DFT results

With r2SCAN+U, we obtain for silver metavanadate in I41 a net magnetization of 0.00 μ_B/atom.

Calculations on La2LiO6Ta in C2/m with DFT (r2SCAN) yield a net magnetization of 0.00 μ_B/atom.

With DFT (r2SCAN), we obtain for N4Ta2Th in Pmm2 a net magnetization of 0.00 μ_B/atom.

With r2SCANh, we obtain for CsLiS in P63/mmc a net magnetization of 0.00 μ_B/atom.

With r2SCAN+U, we obtain for CuFeF6 in P21/c a net magnetization of 0.88 μ_B/atom.

With DFT (r2SCAN), we obtain for Co3Se4 in C2/m a net magnetization of 0.00 μ_B/atom.

With DFT (PBE), we obtain for Cs3Pr2Te5 in Pmm2 (remark: 4f moments left out) a net magnetization of 0.00 μ_B/atom.

Calculations on F6NiPdTl2 in Fm-3m with r2SCAN+U yield a net magnetization of 0.00 μ_B/atom.

Calculations on As4OsSi4 in P1 with DFT (r2SCAN) yield a net magnetization of 0.00 μ_B/atom.

With DFT (r2SCAN), we obtain for MnCo2N in C2 (remark: the magnetic order is undecided) a net magnetization of 1.43 μ_B/atom.

With DFT (r2SCAN), we obtain for WPt in P4/mmm a net magnetization of 0.00 μ_B/atom.

Calculations on chromium trioxide in Ama2 with DFT (r2SCAN) yield a net magnetization of 0.00 μ_B/atom.